With PBEsol on r2SCAN+rVV10 geometries, we obtain for a freestanding (111)-oriented HfO2 thin film 5 cation layers thick, cut from the ferroelectric orthorhombic Pca2_1 phase (polar axis c, Δn(O²⁻) = +1 at the positive face and −1 at the negative face per 45 Å² cell) (remark: not checked against measurements) a vacuum level (VL) offset of the +P face with respect to the −P face of 0.38 eV.
With PBEsol on r2SCAN+rVV10 geometries, we obtain for a freestanding (011)-oriented ZrO2 thin film 8 cation layers thick, cut from the ferroelectric orthorhombic Pca2_1 phase (polar axis [001], NH occupying surface O sites at a coverage of 1 per 38 Å² on each face) (remark: not checked against measurements; it may have no barrier to the lower form; sensitive to the arrangement of H; only metastable) a vacuum level (VL) offset of the +P face with respect to the −P face of -0.98 eV.
With HSE06 on r2SCAN+rVV10 geometries, we obtain for a freestanding (101)-oriented Hf0.5Zr0.5O2 thin film 8 cation layers thick, cut from the ferroelectric orthorhombic Pca2_1 phase (polar axis c, Hf and Zr in alternating planes, +1.5% biaxial strain, 1 × (OH⁻ on the positive face and H⁺ on the negative face) per 38 Å² cell) (remark: not checked against measurements; sensitive to the arrangement of H) a vacuum level (VL) offset of the +P face with respect to the −P face of 1.75 eV.